Computed values

Within MACE-MPA-0+D3(BJ) (machine-learned potential), BiRb3Cl6 (space group Fm-3m, cubic) is found to have a formation energy of -1.78 eV/atom.

Ru2SrPbO6 (space group Imm2, orthorhombic) was studied in SevenNet-l3i5 (machine-learned potential), where its formation energy equals -1.35 eV/atom.

ZnCa2O2Cl2 (space group I4/mmm, tetragonal) was studied in PBEsol, where its formation energy equals -2.29 eV/atom.

Mn2ZrTiO6 (space group R3) was studied in PBE (remark: doubtful: it includes the strain energy of another functional's geometry), where its formation energy equals -2.51 eV/atom.

Mo4Zr8CN3 (space group P-3m1, trigonal) was studied in WC (remark: doubtful: it includes the strain energy of another functional's geometry), where its formation energy equals -0.71 eV/atom.

Within r2SCAN, Sr2TiFeO6 (space group P4/mmm) (remark: doubtful: it includes the strain energy of another functional's geometry) is found to have a formation energy of -2.86 eV/atom.

Within rev-vdW-DF2, AlB5N6 (space group P-62m, hexagonal) is found to have a formation energy of -1.17 eV/atom.

MgCdHg2Se4 (space group Pmm2) was studied in PBEsol, where its formation energy equals -0.57 eV/atom.

Bi2Te3-type indium(III) telluride (space group R-3m, rhombohedral) was studied in r2SCAN+rVV10 (remark: doubtful: it includes the strain energy of another functional's geometry), where its formation energy equals -0.37 eV/atom. In the lab, In2Te3 (F-43m) shows a formation enthalpy of -47 kcal/mol (298 K).

Within r2SCAN, BiFeMn (space group P-62m, hexagonal) is found to have a formation energy of 0.46 eV/atom.

Within PBEsol, FePt2Co (space group I-4m2, tetragonal) is found to have a formation energy of -0.12 eV/atom.

gamma-CuBr (space group F-43m) was studied in MS2, where its formation energy equals -0.16 eV/atom. Measurements on it find a formation enthalpy of -104.6 kJ/mol (sphalerite).

Mg4SeTe3 (space group P-6m2) was studied in AM05 (remark: doubtful: it includes the strain energy of another functional's geometry), where its formation energy equals -0.88 eV/atom.

Within PET-OMAD-S (machine-learned potential), In3P2As (space group Cm, monoclinic) (Cm order with 50% unlike pairs) is found to have a formation energy of -0.20 eV/atom.

Cd2AsBr (space group P3m1) was studied in PBE+D3(BJ) (remark: doubtful: it includes the strain energy of another functional's geometry), where its formation energy equals -0.31 eV/atom.

MoCrN2 (space group P-3m1, trigonal) was studied in r2SCAN (remark: doubtful: it includes the strain energy of another functional's geometry), where its formation energy equals -0.48 eV/atom.

Within PBEsol, MgZnZr4O10 (space group Amm2) (remark: doubtful: it includes the strain energy of another functional's geometry) is found to have a formation energy of -3.13 eV/atom.

Within PBE, NbWV2Se8 (space group Imm2) (remark: doubtful: it includes the strain energy of another functional's geometry) is found to have a formation energy of -0.45 eV/atom.

In5PAs3Sb (space group Cm, monoclinic) was studied in LAK (remark: doubtful: it includes the strain energy of another functional's geometry), where its formation energy equals -0.40 eV/atom.

PtKS6I (space group P-31m, trigonal) was studied in PBEsol, where its formation energy equals 0.08 eV/atom.

B2NP (space group P3m1, trigonal) was studied in PBEsol, where its formation energy equals -0.42 eV/atom.

ZnCdNiFe (space group Pmm2, orthorhombic) was studied in revPBE (remark: doubtful: it includes the strain energy of another functional's geometry), where its formation energy equals 0.13 eV/atom.

Nb2TaZrN4 (space group P3m1, trigonal) was studied in LAK (remark: doubtful: it includes the strain energy of another functional's geometry), where its formation energy equals -1.26 eV/atom.

Within PBEsol, K2SbNbO6 (space group P4/mmm, tetragonal) is found to have a formation energy of -2.08 eV/atom.